According to r²SCAN, CoRu3 (space group #25) (keeping the Ru3Rh lattice) has a magnetic moment per atom of 0.3 μ_B/atom.
According to PBEsol, NbO4V (space group #65) (uniaxial strain ε = -1.2% along [100]) has a magnetic moment per atom of 0.3 μ_B/atom.
According to LDA, AlBi2MnO6 (space group #87) has a magnetic moment per atom of 0.4 μ_B/atom.
According to PBEsol, CoCu3 (space group #47) (+3% biaxial strain parallel to (001), zero out-of-plane strain) has a magnetic moment per atom of 0.4 μ_B/atom.